Calculated properties

Task: estimate the PET-OMat-S (machine-learned potential) result for BaTa2O6 [P-31m].
Answer: G_VRH 35.65 GPa, Young's modulus E in the Hill approximation 94.26 GPa, c11 203.9 GPa, c12 106.9 GPa, c13 44.86 GPa and c33 90.86 GPa

Q: What does DFT-LDA give for Nb4Pt [I4/m]?
A: The near-Fermi-level density of states (DOS, window half-width ≈ 0.4 eV) is 0.891 states/eV per atom.

Task: estimate the hybrid DFT (HSE06) result for InAl3Ga3P4Sb3 [Cm] (ε_biax = -3% in the (001) plane).
Answer: calculated electronic band gap 0.83 eV

Q: What does DFT (r2SCAN) give for CuGePS [R3m] (+1.12% shear strain between [1-100] and [11-20]) (remark: without LO-TO splitting)?
A: The highest-frequency Γ mode without LO–TO splitting is 408 cm⁻¹.

Q: What does MACE-MPA-0+D3(BJ) (machine-learned potential) give for Ag2InAlO4 [P-3m1]?
A: The G_VRH is 46.67 GPa, the Young's modulus E in the Hill approximation is 125.4 GPa, the c11 is 198.8 GPa, the c12 is 81.87 GPa, the c13 is 72.87 GPa and the c33 is 396.4 GPa.

Task: estimate the DFT-LDA result for Ta4Pd5Pt [Cmmm].
Answer: near-Fermi-level density of states (DOS, window half-width ≈ 0.4 eV) 0.670 states/eV per atom

Q: What does DFT (r2SCAN) give for GaAl2P3 [C222_1]?
A: The heat of formation is -0.67 eV atom⁻¹.

Q: What does DFT-LDA give for InGaSe2I2 [Cm] (ε_biax = -0.75% in the (010) plane) (remark: without LO-TO splitting)?
A: The highest-frequency Γ mode without LO–TO splitting is 259 cm⁻¹.

Q: What does DFT (PBEsol) give for MgHgS2 [R-3m] (at 6 gigapascals)?
A: The calculated electronic band gap is 0.99 eV.

Task: estimate the PET-OMat-S (machine-learned potential) result for HfNi2Si2 [I4/mmm] (on the lattice of TiNi2Si2).
Answer: softest optical mode frequency at q = 0 (negative if unstable) 149.5 cm⁻¹

Q: What does DFT (r2SCAN) give for NbPtSi2 [P4/nmm] (with the lattice vectors of NbNiSi2)?
A: The near-Fermi-level density of states (DOS, window half-width ≈ 0.2 eV) is 0.428 states/eV per atom.

Q: What does TASK give for MgBe2Zn2Te5 [R3m] (remark: doubtful)?
A: The CBM effective mass is 0.36 m_e.

Task: estimate the PET-MAD-S 1.6 (machine-learned potential) result for LaY2Cd3 [P-3m1].
Answer: transverse sound velocity vt of the polycrystalline aggregate 1.848 km s⁻¹ and elastic Debye temperature θD 204.6 K

Task: estimate the MACE-MPA-0 (machine-learned potential) result for PbSnSSe [P2/m] (ε_biax = +1.6% in the (010) plane) (remark: without LO-TO splitting).
Answer: highest-frequency Γ mode without LO–TO splitting 196 cm⁻¹

Task: estimate the HSE12+SOC result for LaScZn4 [P6/mmm].
Answer: near-Fermi-level density of states (DOS, window half-width ≈ 0.2 eV) 0.485 states/eV per atom

Task: estimate the HSEsol result for Ga5PSb4 [R3m].
Answer: calculated electronic band gap 0.00 eV

Q: What does hybrid DFT (HSE06) give for CaAgGaSe2S [P1]?
A: The mass density is 4.569 g/cm³, the average distance from each atom to its closest neighbor is 2.463 Å, the cell parameter a is 6.672 Å, the b-axis lattice constant is 7.429 Å, the unit cell dimension c is 7.794 Å and the mean Ca-site bond distance (CN = 4) is 2.838 Å.

Q: What does GFN1-xTB (tight binding) give for Sn2SiGe5 [Cm]?
A: The softest optical mode frequency at q = 0 (negative if unstable) is 33.11 cm⁻¹.

Q: What does HLE17 give for As4Se3Te3 [Cm]?
A: The CBM effective mass is 0.16 m_e.

Q: What does r2SCAN+SOC give for ScAlSi [P-62m]?
A: The near-Fermi-level density of states (DOS, window half-width ≈ 0.2 eV) is 0.401 states/eV per atom.

Task: estimate the DFT (PBEsol) result for Ag2BrCl [Cmmm].
Answer: heat of formation -0.38 eV atom⁻¹

Task: estimate the PET-OMAD-S (machine-learned potential) result for RhAl3 [Cmcm].
Answer: G_VRH 52.11 GPa, Young's modulus E in the Hill approximation 137.8 GPa, Poisson's ratio (Voigt–Reuss–Hill average) 0.322, vL (polycrystal) 6.114 km s⁻¹, transverse sound velocity vt of the polycrystalline aggregate 3.134 km s⁻¹ and elastic Debye temperature θD 429.7 K

Task: estimate the DFT (r2SCAN) result for SnCSi [Imm2].
Answer: maximum first-shell C–neighbour separation r_max 2.231 Å

Task: estimate the PET-OMAD-S (machine-learned potential) result for HfNbCu2Si4 [P4mm].
Answer: c44 111.7 GPa, Poisson's ratio (Voigt–Reuss–Hill average) 0.252, vL (polycrystal) 5.917 km s⁻¹, transverse sound velocity vt of the polycrystalline aggregate 3.408 km s⁻¹ and elastic Debye temperature θD 464.2 K